formula	case	theory	remark	binding energy (positive if bound) relative to interstitial F 4.5 Å into the amorphous Si3N4 (Fermi level at the VBM of Si) [eV]	binding energy (positive if bound) relative to interstitial F 4.5 Å into the amorphous Si3N4 (Fermi level at mid-gap of Si) [eV]	binding energy (positive if bound) relative to interstitial F 4.5 Å into the amorphous Si3N4 (Fermi level at the CBM of Si) [eV]
N dangling bond (back-bonded to two Si atoms) with added F near the Si3N4/Si(001) interface	4.1 Å into the a-Si3N4 from interface 2	HSE06 hybrid DFT	one site in one model; the site was built around H, so may be tight; a lower structure may be missing; not checked against measurements	-1.23	-2.35	-3.48